Simulation summary

CCH2OH* + O* → CCHOH* + OH* on Ru(0001) / optB88-vdW//rev-vdW-DF2 (remark: the same calculation in rev-vdW-DF2 missed its lab check) / reaction barrier referenced to the separately adsorbed reactants 1.41 eV
surface reaction CH(ads) + O(ads) → OH(ads) + C(ads) on Mo(321) / r²SCAN+rVV10//rev-vdW-DF2 (remark: the same calculation in rev-vdW-DF2 missed its lab check) / reaction barrier referenced to the separately adsorbed reactants 1.31 eV